Calculated properties

compound & space group & method & mean electron mass [electron masses] \\
\hline
Li4Pu3SbS8 & R-3m & r2SCAN & 7.90 \\
H3 K1 O8 S2 & P2$_1$/c, #14 & r2SCAN & 0.57 \\
F6 K1 Os1 Tl1 & C2, #5 & r2SCAN & 21.00 \\
Na2TaNbSe4 & P-6m2 & r2SCAN & 0.59 \\
Cr1 Cs2 F6 I1 & I4/mmm, #139 & r2SCAN+U & 0.81 \\
Bi1 Cd1 O5 V1 & Pna2$_1$, #33 & r2SCAN & 2.80 \\
Mg1 O8 S2 Sn1 & C2/m, #12 & r2SCAN & 1.50 \\
Bi1 Ir2 Sb1 Zr2 & Pm, #6 & r2SCAN & 0.25 \\